compound & symmetry & case & functional & remark & formation enthalpy [eV/atom] \\
\hline
Cd$_3$HgBeSTe$_4$ & Pm & - & HSE06 hybrid DFT & - & -0.47 \\
TaWSe$_4$ & Pmma & - & rVV10 & - & -0.58 \\
ordered Cs$_{1.5}$Rb$_{0.5}$Li$_2$SiO$_4$ & P1 & - & r2SCAN meta-GGA & - & -2.42 \\
PrRuGe & P4/nmm & - & PET-OMat-S (machine-learned potential) & - & -0.64 \\
Ba3La4O9 & R3 & - & mBEEF & doubtful: it includes the strain energy of another functional's geometry & -3.40 \\
Ni$_8$N & Fm$\bar{3}$m & - & MACE-MPA-0 (machine-learned potential) & - & 0.04 \\
CaPd4Zn2 & I4/mmm & - & DFT (PBEsol) & - & -0.49 \\
Ba3CaRu4O12 & Amm2 & - & r2SCAN meta-GGA & doubtful: it includes the strain energy of another functional's geometry & -2.03 \\
Fe$_3$Co$_2$Ni$_3$ & P4mm & - & GAM & doubtful: it includes the strain energy of another functional's geometry & 0.03 \\
Ca$_2$Fe$_2$P$_2$CN & Imma & - & r2SCAN meta-GGA & - & -0.67 \\
SrMnSi & P4/nmm & - & DFT-LDA & doubtful: it includes the strain energy of another functional's geometry & -0.27 \\
V$_3$Pd$_6$CuAg$_2$ & Cmmm & - & DFT (PBEsol) & - & -0.18 \\
Ga$_4$Al$_2$PBi$_2$Sb$_3$ & P1 & - & DFT (PBEsol) & - & -0.05 \\
BaIrAs$_2$ & Cmcm & - & DFT (PBEsol) & - & -0.75 \\
Ir$_2$IBr$_5$ & P1 & - & rev-vdW-DF2 & - & -0.51 \\
CoC$_4$N$_2$H$_8$O$_4$ & C2/m & atomically thin sheet, 1 layer & r²SCAN+D3(BJ) & - & -0.57 \\